Computed values

Within binary-encounter-Bethe (BEB) theory on G0W0 levels//ωB97X-D3(BJ), gaseous Mo(NtBu)Br2 (name: dibromo(tert-butylimido)molybdenum) (remark: not checked against measurements) is found to have a Maxwellian-averaged ionization rate coefficient at an electron temperature of 2 eV of 9.2e-16 m³/s, a Maxwellian-averaged ionization rate coefficient at an electron temperature of 3 eV of 7e-15 m³/s, a Maxwellian-averaged ionization rate coefficient at an electron temperature of 5 eV of 4.3e-14 m³/s and a Maxwellian-averaged ionization rate coefficient at an electron temperature of 10 eV of 2.1e-13 m³/s.
The etch step (*O)3SiF + HF(g) + HF(g) → (*O)2SiF2 + *OH + HF(g) (HF breaking the Si-O back bond, with a second HF as the proton's relay) on a-SiO2 (4.1 F/nm²) (attack on the 1.64 Å bond of the Si with pre-reaction bonds to F (1.56 Å) and O (1.61, 1.62, 1.64 Å), in a cell of 1.45 nm²) was studied in r2SCAN+rVV10 (remark: one patch of a glass that a learned potential made; one site of one small amorphous model; the surface is metastable, as it has a lower form), where its lower-bound value of the transition structure's imaginary frequency equals 610 cm⁻¹.
Migration of the germanium interstitial in WSi2 in I4/mmm, no. 139 was studied in PBEsol on r2SCAN geometries (remark: not checked against measurements), where its E_m in the (001) plane equals 2.25 eV and its E_m (3D) equals 2.97 eV.
Within r2SCAN, a silver–silicon defect pair (Ag_Zn–Si_Zn) in wurtzite ZnO in P6_3mc, no. 186 (charge +1, C1 symmetry, local vibrational mode: the 3rd highest of 5) (remark: its lab check passed, but had no case like this) is found to have a ν_harm of 818 cm⁻¹, a harmonic LVM frequency ω with ³⁰Si instead of ²⁸Si as the defect Si atom of 807 cm⁻¹ and a harmonic vibrational frequency with ¹⁸O substituted for ¹⁶O at an O site 1.67 Å from the defect Si atom of 809 cm⁻¹.
Within ωB97M-V/SMD//B3LYP-D4, the wet-etch reaction in which liquid water breaks the Si-Si bond of silicon modeled as a SiF3-SiH2SiH3 cluster (extra explicit H2O: 3, medium: pure water, mechanism: associative) (remark: this method missed its lab check) is found to have an electronic energy of the reactant complex relative to the isolated reactants of -26.3 kJ/mol, an electronic energy of the first transition structure (Si–O formation accompanied by H transfer) measured from the reactants at infinite separation of 4.2 kJ/mol, an electronic energy of INT (adduct) relative to infinitely separated reactants of -44.4 kJ/mol, a relative electronic energy of TS2 (Si-Si breaking and 3 H transfers) vs. separated reactants of 44.4 kJ/mol and a relative electronic energy of the product complex (separated reactants set to zero) of -134.3 kJ/mol.
The ligand transfer F* + SiCl4 → Cl* + SiFCl3, which hands Cl to the added Ga atom (originally bonded to 6 F) on GaF3(01-12) plus one GaF3 unit (2.01 nm² slab cell) was studied in RPBE//r2SCAN+rVV10 (remark: r2SCAN+rVV10 missed its lab check on barriers; the barrier may be largely the molecule's release from another site), where its activation energy E_a, referenced to the adsorbed state equals 0.85 eV, its energy of the transition state relative to the isolated reactants equals 1.31 eV and its energy barrier of the back reaction from the adsorbed products equals 0.38 eV.
AlN in F-43m (in shear on (111) along [-1-12], other stresses relaxed) was studied in RPBE (remark: the same calculation in r2SCAN missed its lab check; in r2SCAN an instability sets in before the peak), where its ideal shear strength (first maximum of the true stress) equals 32.7 GPa.
Within r2SCAN+rVV10, the ligand transfer Cl* + SiI(CH3)3 → I* + SiCl(CH3)3, which hands I to a top Ni atom (originally bonded to 5 Cl) on (10-14) facet of NiCl2 (1.44 nm² slab cell) (remark: not checked against measurements) is found to have a binding energy of the reactant on the surface before reaction (negative if bound) of -0.77 eV, an overall reaction energy, separated reactants to separated products of -0.30 eV and an energy of the adsorbed product state with respect to the separated reactants of -0.17 eV.
Within RPBE//rev-vdW-DF2, Al(CH3)2Cp adsorbed on Al/Cu-terminated η2-CuAl(001) (axes b < c < a) (remark: the same calculation in rev-vdW-DF2 missed its lab check) is found to have a formation energy (against Al(CH3)2Cp(g)) of -0.24 eV and a formation energy relative to Al(s), CH4(g) and H2(g) of 7.57 eV.
Within HSE06, interstitial H (charge 0; as H on metal; nearest metals Zn at 1.8 Å, Ga at 2.7 Å, Zn at 2.8 Å, Ga at 3.1 Å and Ga at 3.2 Å) in InGaZnO4 quenched into the amorphous state at 3 K ps⁻¹ (remark: not checked against measurements; a learned potential made the glass) is found to have a ½[ε(q+1/q) − ε(q/q−1)], positive if this form is never stable, counting only the hydride at -1 of 2.15 eV.
Within HSE06 on r2SCAN geometries, an O atom (bonded to 4 In; 3.28 Å from the defect) at interstitial H (charge +1; as a hydroxyl; nearest metals In at 2.7 Å, Zn at 2.7 Å, In at 2.8 Å, In at 2.9 Å and In at 3.2 Å) in amorphous indium-zinc oxide (5:1 In:Zn) (remark: such values missed their lab check; a learned potential made the glass; includes a lasting rearrangement of the glass) is found to have a NQCC C_Q for ¹⁷O of -2.33 MHz.
Within HSE06, a magnesium–vacancy defect pair (Mg_Hf–V_O) in ZrHfO4 in Pc, no. 7 (2Hf+1Zr-coordinated O site (mean 2.11 Å), net spin polarization 0 μB in the 0 charge state and 1 μB in the -1 charge state) (remark: the host also self-traps holes; such barriers missed their lab check, and real ones can be far lower) is found to have a hole capture barrier from Marcus theory (initial charge state -1) of 2.50 eV.
A gain peak (mostly the C-H stretch of CH3 bonded to Ru and Si; the lower in wavenumber of 2 such) in the infrared difference spectrum (after less before, reacting groups only, field normal to the surface, 20 cm-1 line width) of the step SiHMe3 → SiMe3* + H* on uncovered (0001) face of ruthenium (1.0 nm² per periodic cell) was studied in r2SCAN+rVV10 (remark: not checked against measurements; the product may have lower forms), where its per-cell gain in infrared absorption intensity, given as that of one equally tall line equals 1.5 km/mol.
Within HSE06 on r2SCAN geometries, an In atom (with a share of the trapped electrons; neighbours O at 2.08, 2.15 and 2.16 Å; nearest metal In at 2.83 Å; 4.87 Å from the defect) at interstitial H (charge -1; as a hydroxyl; nearest metals Zn at 2.4 Å, In at 2.7 Å, In at 2.8 Å, In at 2.8 Å and Ga at 3.4 Å) in a-In–Ga–Zn–O with cation ratio In:Ga:Zn = 4:2:3 (remark: such values missed their lab check, which had only other elements; a learned potential made the glass; it may ionize in a larger cell; metals trap two of the electrons, and in HSE06 such forms are almost never as stable as charge +1; includes a lasting rearrangement of the glass) is found to have a ¹¹⁵In C_Q of 302 MHz and an asymmetry η_Q of the quadrupole coupling tensor of 0.82.
the formation of SiH2Cl* and H* from SiH3Cl* on the Co/Si-terminated CoSi(100) slab with Cl preadsorbed at an areal density of 8.5 nm⁻² (slab cell with a surface area of 1.17 nm²) was studied in harmonic transition-state theory on RPBE//rev-vdW-DF2 (remark: the surface itself rearranges; the layer rearranges into a higher form than its reference, and a lower one may exist), where its log10 of the reverse rate constant in s⁻¹ at 300 °C, per site at unit coverages equals 8.8.
A nitrogen–phosphorus defect pair (N_P–P_In) in cubic InP in F-43m, no. 216 (charge 0, C3v symmetry, local vibrational mode: the 2nd highest of 7 found about its light atoms, 2-fold degenerate) was studied in PBEsol at r2SCAN's lattice (remark: further local modes may be missing), where its vibrational wavenumber in the harmonic approximation using a cell with 64 sites and a single k point equals 363 cm⁻¹.
Within r2SCAN+rVV10, the band of the antisymmetric N-C stretch of CH3 bonded to N (one mode per cell) at the reacting site after the step SiMe3(NMe2) → SiMe3* + NMe2* on bare MgO(100) (1.4 nm² cell) (remark: the product may have lower forms) is found to have an average length of the stretching bonds of 1.437 Å and a Cartesian force constant of the bonded pair projected onto the bond axis of 19.8 eV/Å².
Zr migration by the vacancy mechanism in Ni3Si in Pm-3m (on Ni's site, paired with a vacancy of Ni, rich limits set by the pure elements or spontaneous vacancies, ignoring other compounds) was studied in optB86b-vdW on r2SCAN geometries (remark: the same calculation in r2SCAN missed its lab check; diffusion in real samples may be far faster), where its Ni-rich activation energy for diffusion via equilibrium vacancies equals 2.12 eV and its Si-rich activation energy for diffusion via equilibrium vacancies equals 1.52 eV.
Within HSE06 on r2SCAN geometries, c-ZnS:I (F-43m) with I_S on 6.25% of S sites, 1.6×10²¹ cm⁻³ (periodic dopants in the neutral charge state, lattice vectors of the r2SCAN-relaxed undoped host, spin-orbit effects omitted) (remark: not checked against measurements) is found to have a VBM shift upon doping, with host-core alignment of -0.030 eV, an unfolded weight at the valence band edge E_v of 95 %, an I share of the VB edge of 6.4 %, a shift of the conduction band minimum on doping, referenced to the host atomic cores of -0.288 eV, a fraction of spectral weight preserved at the conduction band edge of 67 % and a fraction of the conduction band edge state on iodine of 0.4 %.
A Si dangling bond (backed by three Si, a centre of the Pb family) near the interface of SiO2 on Si(001) (0.9 Å into the Si from interface 1, total charge 0, reaction: Si-F + H2O → Si-OH + HF) was studied in r2SCAN+rVV10 (remark: one path at one site in one model; the products have a lower arrangement; not checked against measurements), where its backward barrier equals 0.81 eV.
The band of the bend of CH bonded to two C, Ir and Ru (the 3rd highest in wavenumber of 3 such; 2 modes per cell) at the reacting site after the step Ru(EtCp)2 → C14H17Ru* + H* (Ru(EtCp)2 dissociates at a C-H bond of an ethyl's CH3) on bare Ir(111) (1.0 nm² cell) was studied in rev-vdW-DF2 (remark: not checked against measurements; the product may have lower forms), where its per-cell infrared absorption intensity for light polarized normal to the surface equals 120 km/mol.
A gallium–tellurium defect pair (Ga_Si–Te_Si) in diamond cubic Si (lowest-energy configuration for each charge state) was studied in HSE06, where its hydrostatic strain-induced shift in formation energy for charge state q = +1 at ΔV/V = -1.5%, with E_F at the valence band maximum equals 149 meV, its hydrostatic strain-induced shift in formation energy for charge state q = +1 at ΔV/V = +1.5%, with E_F at the valence band maximum equals -146 meV, its formation energy relative to the unstrained crystal at -2% biaxial strain in the (001) plane, most stable orientation, defect charge +1, Fermi energy at the valence band edge equals 338 meV, its formation energy relative to the unstrained crystal at +2% biaxial strain in the (001) plane, most stable orientation, defect charge +1, Fermi energy at the valence band edge equals -83 meV, its change in defect formation energy at -1% strain under uniaxial stress along [110] for charge state +1, most favorable orientation, Fermi level at the VBM equals 128 meV and its change in defect formation energy at +1% strain under uniaxial stress along [110] for charge state +1, most favorable orientation, Fermi level at the VBM equals -21 meV.
polar orthorhombic (Pca21) HfO2 with La on 6.25% of the cation sites, compensating vacancies on 1.56% of the O sites and uncompensated vacancies on 3.12% of the O sites (stress-free, one quasi-random Hf30La2O61 cell, uniform polarization reversal through the tetragonal structure) was studied in r2SCAN+rVV10 (remark: an electronic state is unsure; the tetragonal structure is distorted), where its anion switching displacement relative to the cations (mean) equals 0.513 Å and its average dynamical charge per anion along the switching path equals -1.87 e.
Within r2SCAN, a Zn atom (bonded to 4 O; 2.63 Å from the defect) at interstitial H (charge +1; as a hydroxyl; nearest metals Ga at 2.5 Å, Zn at 2.6 Å, Ga at 3.2 Å, Zn at 3.3 Å and Ga at 3.3 Å) in amorphous Ga-Zn oxide (Ga:Zn = 2:1) (remark: not checked against measurements; a learned potential made the glass; includes a lasting rearrangement of the glass; without the cell's charged background, about 0.2 eV higher per unit of positive charge; with the core hole its sign may differ) is found to have an initial-state contribution to the Zn 1s binding energy shift from the average over Zn atoms in the defect-free film of 0.43 eV and a Zn 1s binding energy shift in the initial-state approximation, relative to the same atom without the defect of 0.06 eV.
RuO2 in P4_2/mnm, no. 136 (rutile-type lattice, shear plane (110), shear direction [001], with relaxation of all other stresses) was studied in r2SCAN (remark: run without spin, though a magnetic state lies lower at the highest stress), where its stiffness of the softest long-wavelength acoustic mode at a shear strain of 17.5% equals 33.7 GPa and its stiffness of the softest long-wavelength acoustic mode at a shear strain of 24.5% equals 35.5 GPa.
An O atom (bonded to 3 In at 2.06 to 2.14 Å) in a-In–Ga–Zn–O with cation ratio In:Ga:Zn = 4:1:1 (pristine structure from quench run 6) was studied in LAK on r2SCAN geometries (remark: such values missed their lab check; a learned potential made the glass), where its NQCC C_Q for ¹⁷O equals 3.78 MHz.
The recoil ejection of AlF from the surface of surface obtained by adding 6.7 F atoms per nm² to bare Al(110) (single trajectory, E_recoil = 4.446 eV, whole-group kick of AlF (shared ligands counted) outward along the surface normal, 7 Al-Al + 1 F-Al anchoring bonds, Al depth 3.85 Å below the highest atom, 0.90 nm² cell at 0 K) was studied in r2SCAN molecular dynamics, where its outward normal displacement Δz of AlF at 226.79 fs equals 3.52 Å, its outward normal displacement Δz of AlF at 295.44 fs equals 4.00 Å, its outward normal displacement Δz of AlF at 383.71 fs equals 4.50 Å, its outward normal displacement Δz of AlF at 485.05 fs equals 5.01 Å and its outward normal displacement Δz of AlF at 576.58 fs equals 5.51 Å.
Within PBEsol, substitutional titanium on the indium site (Ti_In) in wurtzite InN in P6_3mc, no. 186 (q = +1) (remark: from a small supercell, whose images affect the defect strongly; the host's gap nearly or wholly closes in this functional) is found to have a radial force constant of the shortest Ti–N pair of 9.4 eV/Å² and a Ti–N stretching force constant for the 2nd to 4th nearest N atoms of 8.6 eV/Å².
a short-circuited W(110)/Hf0.5Zr0.5O2(001)/W(110) capacitor with a polar Pca2_1 film (d = 8 cation planes, ordered, bcc W strained to the film, ideal abrupt interfaces, one domain, P counted from cubic fluorite, top interface with V in place of all outermost cations and 1/2 extra O per outermost cation, polarized away from the top interface) was studied in HSE06 band edges on the r2SCAN+rVV10 line-up (remark: this method missed its lab check; sensitive to spin), where its Φ_n (P pointing away from the interface) equals 2.47 eV, its electron SBH at the interface on the head side of the polarization vector equals 2.45 eV, its hole barrier height for polarization directed away from the interface equals 3.34 eV and its hole barrier height for polarization directed toward the interface equals 3.35 eV.
Within r2SCAN, interstitially incorporated Au in amorphous Pd80Si20 (initially placed in the largest voids and relaxed, averaged over sites) (remark: a learned potential made the glass) is found to have a QTAIM charge of Au at the saddle point of the hop with the smallest migration barrier of -0.33 e, a volume assigned to gold by Bader partitioning at the transition state of the lowest-activation-energy hop of 18.1 Å³, a magnetic moment of Au at the saddle point of the lowest-barrier hop of 0 Bohr magnetons and a nearest-neighbor distance of Au at the saddle point of the lowest-barrier hop of 2.50 Å.
interstitially incorporated Ge in amorphous Ti42Si8N50 (initially placed in the largest voids and relaxed, averaged over sites) was studied in PBEsol on r2SCAN geometries (remark: the same calculation in r2SCAN missed its lab check; a learned potential made the glass; an estimate, as the glass settled further at some sites; the glass settled further at some sites; other atoms move most in some hops; single hops understate the barrier to diffusion), where its insertion energy at the transition state of the easiest hop, with respect to bulk Ge equals 2.07 eV.
Within RPBE//r2SCAN+rVV10, the ligand transfer Cl* + Si(CH3)3(NMe2) → NMe2* + SiCl(CH3)3, which hands NMe2 to a top Mg atom (originally bonded to 5 Cl) on MgCl2(10-14) (1.56 nm² cell) (remark: r2SCAN+rVV10 missed its lab check on barriers; includes a rearrangement after desorption) is found to have an effective activation energy E_a,eff (largest uphill climb from any state to a later one, desorption included) of 2.29 eV.